{"formula": "WGe2N4 homobilayer, layers parallel, sliding from AbBcBbA BcCaCcB into AbBcBbA CaAbAaC stacking", "case": "registry given bottom first, anions in caps", "xc": "LDA", "remark": "not checked against measurements", "C11 component of the monolayer's 2D stiffness tensor [N/m]": 489.5, "C12 component of the monolayer's 2D stiffness tensor [N/m]": 156.5}